Computed values

## dried amorphous SiO<sub>2</sub> with 1.4 × 10¹⁴ free OH/cm² and strained, exposed surface Si, bis(ethylcyclopentadienyl)ruthenium adsorbed on a full inhibitor layer of aniline (bound by aniline → C6H6N* + H*; 1.4 per nm²), less one molecule per cell,, 1.45 nm² cell
ωB97M-V//r2SCAN+rVV10 results
remark: not checked against measurements; crowded by its periodic images; one patch of a glass that a learned potential made; the slab has a lower form
molecular adsorption energy (negative if bound): -1.21 eV

## bare W(110), tricarbonyl(cycloheptatriene)molybdenum adsorbed on a full inhibitor layer of ethanol (bound by EtOH → C2H5O* + ½ H2; 6.7 per nm²), less one molecule per cell,, 1.48 nm² cell
optB88-vdW//r2SCAN+rVV10 results
remark: not checked against measurements; it binds more strongly between the inhibitors; the reference layer relaxed to a lower form
molecular adsorption energy (negative if bound): -0.52 eV

## clean Cu(100) surface, (cyclopentadienyl)tris(dimethylamido)hafnium adsorbed, 1.01 nm² cell
RPBE//r2SCAN+rVV10 results
remark: not checked against measurements; crowded by its periodic images; the adsorbed molecule has a nearly broken bond
molecular adsorption energy (negative if bound): 1.66 eV

## clean Ru(0001) surface, HfCl4 adsorbed on a full inhibitor layer of 1-hexene (bound by BuCHCH2 → C6H11* + ½ H2; 4.4 per nm²), less one molecule per cell,, 1.57 nm² cell
r2SCAN+rVV10 results
remark: not checked against measurements; it binds more strongly between the inhibitors
molecular adsorption energy (negative if bound): -0.74 eV

## bare TiN(100), Mo(CO)6 adsorbed on a full inhibitor layer of butylphosphonic acid (bound by BuPO3H2 → PC4H10O3* + ½ H2; 5.6 per nm²), 1.78 nm² cell
rev-vdW-DF2//r2SCAN+rVV10 results
remark: not checked against measurements
molecular adsorption energy (negative if bound): -0.24 eV

## amorphous HfO<sub>2</sub> with 6.7×10¹⁴ OH/cm², tetrakis(ethylmethylamido)hafnium adsorbed on a full inhibitor layer of ethanol (bound by EtOH + OH* → C2H5O* + H2O; 5.9 per nm²), less one molecule per cell,, 1.19 nm² cell
optB88-vdW//r2SCAN+rVV10 results
remark: not checked against measurements; crowded by its periodic images; one patch of a glass that a learned potential made
molecular adsorption energy (negative if bound): -1.32 eV